Calculated properties

Calculations on the initial uptake of tricarbonyl(trimethylenemethane)ruthenium after the inhibitor butanal (100 Pa; a full layer wherever it stays) on unterminated Ru(0001) vs. β-Si3N4(0001) functionalized with OH at 6.0/nm² and NH at 6.0/nm² (precursor gas at 10 Pa) with transition-state theory on r²SCAN+rVV10 (no better than guessing on published processes) (remark: this method missed its lab check on sticking probabilities; first steps on ideal surfaces, not a film's selectivity; the limits are for a further step that takes 1 s or no time; the slab has a lower form; this approach missed its lab check on selectivity; uptake on Ru(0001) may be too high; uptake on hydroxylated Si3N4 may be too low) yield a lower limit of lg of the ratio of uptake rates, Ru(0001) over hydroxylated Si3N4, at 350 °C of 2.4 and an upper bound on log10 of the Ru(0001):hydroxylated Si3N4 uptake-rate ratio at 350 °C of 4.8.